Computed values

Calculations on a NiTi$_{3}$O(011) slab in #63 (without spin polarization) with r2SCAN yield a surface energy of 2.28 J/m2.
Calculations on a ScCuS$_{2}$(11-20) slab in #156 with r2SCAN+rVV10 yield a surface energy of 0.91 J/m2.
With r2SCAN, we obtain for a Mo$_{5}$Cu$_{4}$O$_{17}$(10-1) slab in #2 a surface energy of 0.45 J/m2.
With r2SCAN, we obtain for a Magnéli phase V$_{5}$O$_{9}$(10-1) slab in #2 a surface energy of 1.11 J/m2.
With r2SCAN, we obtain for the (101) surface of CoGaGe in Pnma (no spin) a surface energy of 0.92 J/m2.
With r2SCAN, we obtain for the (010) surface of Sr2Zn3Sn6 in Cmcm a surface energy of 0.55 J/m2.
Calculations on the (111) surface of In4GeS4 in Pa-3 with r2SCAN yield a surface energy of 0.58 J/m2.
With r2SCAN, we obtain for an In$_{5}$NiCa(001) slab in #123 (without spin polarization) a surface energy of 0.63 J/m2.